- Mg<sub>4</sub>NiPdAl<sub>2</sub> in P-6m2, superlattice, 1/1 stacking: MACE-MPA-0 (machine-learned potential) Debye temperature from elastic wave velocities 427.8 K
- Ni2GaSiGe2 in P1: PET-OMat-S (machine-learned potential) Debye temperature from elastic wave velocities 413.5 K
- Lu<sub>2</sub>TaNbO<sub>8</sub> in C2, superlattice, 1/1 stacking: SevenNet-l3i5+D3(BJ) (machine-learned potential) Debye temperature from elastic wave velocities 410.6 K
- Ag<sub>2</sub>SiSTe<sub>2</sub> in Cmc2<sub>1</sub>: PET-OMat-S (machine-learned potential) Debye temperature from elastic wave velocities 164.8 K